Formula	Symmetry	Method	Result
FeDyGe2O7	C2/m	r²SCAN+U shifted to the HSE06 gap	refractive index at long wavelengths 1.88; electronic permittivity 3.55; refractive index at 589 nm 1.92; birefringence at long wavelengths 0.050; birefringence at 589 nm 0.056; Abbe number 31
Ir2BaGeAs	I4mm	DFT (r2SCAN)	unscreened plasma energy of free electrons 3.59 eV; least unscreened plasma energy over polarisations 2.99 eV; lowest plasmon 0.84 eV; width of clear window above plasmon 0.00 eV; sunlight absorbed by an opaque piece 55 %; daylight through a 10 nm film 33 %
Ga2Mg4La	P42/mnm	DFT (r2SCAN)	absorption of a small sphere in water (400 to 700 nm) 16 μm²/μm³; absorption of a small sphere in water (700 to 1350 nm) 4.0 μm²/μm³
AlPt4Sc2Si3	P-4m2	DFT (r2SCAN)	electrons per atom (filled shells, Sc 3d) 1.8; band centre from the Fermi level (filled shells, Sc 3d) -2.24 eV; electrons per atom (filled shells, Pt 5d) 9.0; band centre from the Fermi level (filled shells, Pt 5d) -4.67 eV; electrons per atom (filled shells, Al 3p) 2.3; band centre from the Fermi level (filled shells, Al 3p) -4.34 eV
Fe4MoV5	P4/mmm	DFT (r2SCAN)	absorption of a small sphere in water (400 to 700 nm) 10 μm²/μm³; absorption of a small sphere in water (700 to 1350 nm) 5.1 μm²/μm³
C12H14N4O6Zn	P-1	r²SCAN+rVV10	electrons per atom (filled shells, N 2p) 3.5; band centre from the valence band top (filled shells, N 2p) -4.23 eV; electrons per atom (filled shells, H 1s) 0.6; band centre from the valence band top (filled shells, H 1s) -5.72 eV
In3CuSb2Te2	P-4m2	r²SCAN+rVV10	bulk over shear modulus 2.26; longitudinal sound speed 3.64 km/s; transverse sound speed 1.92 km/s; mean sound speed 2.15 km/s; Debye temperature 201 K; minimum lattice thermal conductivity 0.41 W/(m K)
RhTcLaSi2	I-4m2	DFT (r2SCAN)	electrons per atom (filled shells, La 5d) 2.1; band centre from the Fermi level (filled shells, La 5d) -2.83 eV; electrons per atom (filled shells, La 4f) 0.2; band centre from the Fermi level (filled shells, La 4f) -2.05 eV; electrons per atom (filled shells, Tc 4d) 6.4; band centre from the Fermi level (filled shells, Tc 4d) -2.12 eV